DFT results

Q: What does r²SCAN with hybrid band edges give for the gallium nitride/a-Si0.7Al0.3O1.85 interface (remark: a learned potential made the glass)?
A: The valence-edge offset (barrier for holes from GaN into Si0.7Al0.3O1.85) is 1.79 eV.

Task: estimate the r²SCAN with HSE06 band edges result for a-SiO2 with a SnZr metal gate (remark: a learned potential made the glass; doubtful).
Answer: p-type SBH 5.02 eV

Q: What does r²SCAN with HSE06 band edges give for a-ZrO2 with a Ta3In metal gate (remark: a learned potential made the glass; doubtful)?
A: The p-type SBH is 3.96 eV.

Task: estimate the r²SCAN with hybrid band edges result for the gallium nitride/a-Al2Sn2O7 interface (remark: a learned potential made the glass).
Answer: valence-edge offset (barrier for holes from GaN into Al2Sn2O7) 1.28 eV

Task: estimate the r²SCAN with HSE06 band edges result for NiPd on amorphous ZrO2 (remark: a learned potential made the glass; doubtful).
Answer: p-type SBH 3.29 eV

Task: estimate the r²SCAN with HSE06 band edges result for a-HfO2 with a Zn3Ti metal gate (remark: a learned potential made the glass; doubtful).
Answer: p-type SBH 4.15 eV

Task: estimate the r²SCAN with HSE06 band edges result for a-ZrO2 with a NbRu metal gate (remark: a learned potential made the glass; doubtful).
Answer: p-type SBH 3.88 eV

Task: estimate the r²SCAN with hybrid band edges result for the gallium nitride/a-Ta0.6Hf0.4O2.3 interface (remark: a learned potential made the glass).
Answer: valence-edge offset (barrier for holes from GaN into Ta0.6Hf0.4O2.3) 0.919 eV

Q: What does r²SCAN with hybrid band edges give for the 4H-SiC/a-Be0.7Si0.3O1.3 interface (remark: a learned potential made the glass)?
A: The valence-edge offset (barrier for holes from 4H-SiC into Be0.7Si0.3O1.3) is 3.11 eV.

Task: estimate the r²SCAN with HSE06 band edges result for a-HfO2 with a MnTi metal gate (remark: a learned potential made the glass; doubtful).
Answer: p-type SBH 4.30 eV

Task: estimate the r²SCAN with HSE06 band edges result for a-HfO2 with a cobalt monoantimonide metal gate (remark: a learned potential made the glass; doubtful).
Answer: p-type SBH 3.08 eV

Task: estimate the r²SCAN with HSE06 band edges result for a-Al2O3 with a FeSr metal gate (remark: a learned potential made the glass; doubtful).
Answer: p-type SBH 5.08 eV

Q: What does r²SCAN with hybrid band edges give for the gallium nitride/a-Al0.8Hf0.2O0.97N0.42 interface (remark: a learned potential made the glass)?
A: The valence-edge offset (barrier for holes from GaN into Al0.8Hf0.2O0.97N0.42) is 0.286 eV.

Q: What does r²SCAN with HSE06 band edges give for Ni3Ti on amorphous HfO2 (remark: a learned potential made the glass; doubtful)?
A: The p-type SBH is 3.78 eV.

Task: estimate the r²SCAN with HSE06 band edges result for a-ZrO2 with a Hf3V metal gate (remark: a learned potential made the glass; doubtful).
Answer: p-type SBH 4.17 eV

Q: What does r²SCAN with hybrid band edges give for the gallium nitride/a-Ge0.6Sc0.4O1.8 interface (remark: a learned potential made the glass)?
A: The valence-edge offset (barrier for holes from GaN into Ge0.6Sc0.4O1.8) is 1.40 eV.

Q: What does r²SCAN with HSE06 band edges give for a-ZrO2 with a Ta3Be metal gate (remark: a learned potential made the glass; doubtful)?
A: The p-type SBH is 3.94 eV.

Q: What does r²SCAN+rVV10 with HSE06 band edges give for the tetragonal diplatinum silicide (112)/rhombohedral bismuth selenide (0001) interface (remark: this method failed a lab check: a barrier's change between two metals on one substrate)?
A: The p-type SBH is 0.970 eV.

Q: What does r²SCAN with HSE06 band edges give for a-SiO2 with a MgSb metal gate (remark: a learned potential made the glass; doubtful)?
A: The p-type SBH is 5.62 eV.

Task: estimate the r²SCAN with HSE06 band edges result for a-SiO2 with a Mg3W metal gate (remark: a learned potential made the glass; doubtful).
Answer: p-type SBH 5.83 eV

Task: estimate the r²SCAN with HSE06 band edges result for MgNi on amorphous SiO2 (remark: a learned potential made the glass; doubtful).
Answer: p-type SBH 5.97 eV

Task: estimate the r²SCAN with HSE06 band edges result for Ti3Ir on amorphous Al2O3 (remark: a learned potential made the glass; doubtful).
Answer: p-type SBH 4.61 eV

Task: estimate the r²SCAN+rVV10 with HSE06 band edges result for the hexagonal yttrium disilicide (10-11)/tetragonal bismuth oxytelluride (101) interface (remark: this method failed a lab check: a barrier's change between two metals on one substrate).
Answer: p-type SBH 0.736 eV

Q: What does r²SCAN+rVV10 with HSE06 band edges give for the hexagonal niobium diboride (10-11)/cubic lead selenide (110) interface (remark: this method failed a lab check: a barrier's change between two metals on one substrate)?
A: The p-type SBH is 0.568 eV.

Q: What does r²SCAN with hybrid band edges give for the 4H-SiC/a-ErTaO4 interface (remark: a learned potential made the glass; 4f levels left out)?
A: The valence-edge offset (barrier for holes from 4H-SiC into ErTaO4) is 2.25 eV.

Task: estimate the r²SCAN with hybrid band edges result for the 4H-SiC/a-ScTaO4 interface (remark: a learned potential made the glass).
Answer: valence-edge offset (barrier for holes from 4H-SiC into ScTaO4) 2.16 eV

Task: estimate the r²SCAN with hybrid band edges result for the 4H-SiC/a-BaO interface (remark: a learned potential made the glass).
Answer: valence-edge offset (barrier for holes from 4H-SiC into BaO) 0.663 eV

Task: estimate the r²SCAN with HSE06 band edges result for a-HfO2 with a titanium trialuminide metal gate (remark: a learned potential made the glass; doubtful).
Answer: p-type SBH 4.37 eV

Q: What does r²SCAN with HSE06 band edges give for a-HfO2 with a ReSi3 metal gate (remark: a learned potential made the glass; doubtful)?
A: The p-type SBH is 4.12 eV.

Q: What does r²SCAN+rVV10 with HSE06 band edges give for the tetragonal pentatantalum trisilicide (110)/cubic lead selenide (110) interface (remark: this method failed a lab check: a barrier's change between two metals on one substrate)?
A: The p-type SBH is 0.487 eV.

Q: What does r²SCAN with HSE06 band edges give for a-ZrO2 with a Ta3Ti metal gate (remark: a learned potential made the glass; doubtful)?
A: The p-type SBH is 4.08 eV.

Task: estimate the r²SCAN with HSE06 band edges result for a-HfO2 with a Lu3Ta metal gate (remark: a learned potential made the glass; doubtful).
Answer: p-type SBH 4.49 eV